Simulation summary

According to r²SCAN+rVV10, SrMg2Se3 (space group P-3m1) has a formation energy per atom of -1.72 eV atom⁻¹. At the r2SCAN level, the (0 3 1) face of MoNiPd (space group Pmmn) (spin-unpolarized) shows a surface energy per unit area of 2.42 J/m2. At the r²SCAN+rVV10 level, the (0001) face of Cs2AuH2 (space group R-3m) shows a vacuum work function of 2.13 eV. According to r²SCAN+D4, Al2Te3 (space group P21/c) has a rigidity modulus of 9 GPa and an E of 24 GPa. At the HSE06 level, Ba2FeS4 (space group Pnma) shows a calculated E_gap of 0.00 eV. At the r2SCAN level, the (1 1 -1) face of Pd5B (space group P21/c) (remark: on (11−1), C next to Pd, O to B) shows an energy barrier for CO2 dissociation from the molecularly adsorbed state (r²SCAN) of 0.09 eV. According to PBEsol, BaNbCN (space group P4/nmm) has a formation energy per atom of -0.71 eV atom⁻¹. According to r2SCAN, FeCoSn4 (space group I422) has a total magnetic moment per atom of 0.00 μB per atom. At the r²SCAN+rVV10 level, B3AsP2 (space group Cc) shows a bulk modulus K of 162 GPa. At the HSE06 level, Na2BaHgTe2 (space group P-3m1) shows a calculated minimum direct energy gap of 1.65 eV. At the r²SCANh level, Zn16Al15Ge2As15S16 (space group R3m) shows a calculated E_g (with SOC) of 1.85 eV, a ρ of 3.94 g/cm3 and an energy above the lowest-energy combination of other phases of 37 meV atom⁻¹. According to r2SCAN, Sc5In7Pb8 (space group I4/m) has a total magnetic moment per atom of 0.00 μB per atom. At the r2SCAN level, Mg2Ti3Pd17Au6 (space group P4/mmm) shows a ρ of 12.21 g/cm3, an energy above the lowest-energy combination of other phases of 19 meV atom⁻¹, a cohesive energy of 4.32 eV atom⁻¹ and a N(E_F) of 0.48 per eV per atom. At the r2SCAN level, Ca3IrIn5 (space group P-62m) shows a rigidity modulus of 28 GPa and an E of 70 GPa. At the r2SCAN level, Rb3Cr7O12 (space group C2/m) shows a ρ of 5.16 g/cm3, an energy above the lowest-energy combination of other phases of -2 meV atom⁻¹ and a cohesive energy of 5.02 eV atom⁻¹. At the r2SCAN level, Pd4PtZnI (space group P4/mmm) shows a ρ of 11.05 g/cm3, an energy above the lowest-energy combination of other phases of 113 meV atom⁻¹, a cohesive energy of 3.71 eV atom⁻¹ and a N(E_F) of 0.55 per eV per atom. At the r2SCAN level, KLi3Nb4O8 (space group P-3m1) shows a ρ of 5.65 g/cm3, an energy above the lowest-energy combination of other phases of 13 meV atom⁻¹ and a cohesive energy of 5.91 eV atom⁻¹. According to r2SCAN, Cu2ZnSiTe3S (space group Cm) has a rigidity modulus of 30 GPa and an E of 77 GPa. At the r2SCAN level, the (1 0 0) face of tricopper phosphide (Cu3P) (space group I-43d) shows a surface energy per unit area of 0.97 J/m2. According to r2SCAN, NH4MgF3 (space group I4/mcm) (face: (0 0 1)) has an area-weighted mean surface energy from the Wulff construction of 0.54 J/m2, a Wulff area ratio A_{hkl}/A_total for the dominant form of 34 %, an equilibrium morphology flatness of 1, an elongation of the equilibrium crystal shape of 1.09, a sphericity of the Wulff shape of 0.92 and a formation energy of a 5 nm nanoparticle of -1.872 eV atom⁻¹. At the r2SCAN level, HfFeSi2 (space group Pbam) shows a formation energy per atom of -0.57 eV atom⁻¹. At the r2SCAN level, the (4 0 -3) face of Pd4Sb (space group C2/m) shows a vacuum work function of 4.79 eV. According to r²SCAN, averaged at 300 K, over all directions, Ge3SiO8 (space group P21/c) has a mean hole effective mass m_h* of 1.38 m₀. According to r2SCAN, LiScTi2O6 (space group R3) has a rigidity modulus of 80 GPa and an E of 204 GPa. At the r2SCAN level, Ti6AgAu (space group Pm-3) shows a site magnetic moment (max.) of 0.35 Bohr magnetons, a spontaneous magnetization of 0.00 T, an abs(P(E_F)) of 0.00 % and an energy gain of the FM state over the most stable alternative spin configuration of -6 meV per magnetic atom. According to r2SCAN, the (0 1 0) face of Zn4GeS6 (space group Cc) has a surface energy per unit area of 0.44 J/m2. At the r²SCAN+rVV10 level, CaY2HfSe6 (space group Pmn21) shows a bulk modulus K of 73 GPa. At the r2SCAN level, the (1 1 2) face of HfZrFe2Ru2Si2 (space group P-4m2) (spin-unpolarized) shows a vacuum work function of 4.09 eV. According to PBEsol, Sc3Ti2Ge3 (space group P63/mcm) has a bulk modulus K of 111 GPa. At the r²SCAN+rVV10 level, KTlCS3 (space group Cc) shows a bulk modulus K of 17 GPa. At the r²SCAN+U level, Sr3CuO2(O2)2 (space group P21/c) shows a bulk modulus K of 88 GPa. At the HSE06 level, Sr3Pr4O9 (space group P-3m1) (remark: 4f levels left out) shows a calculated E_gap of 5.01 eV.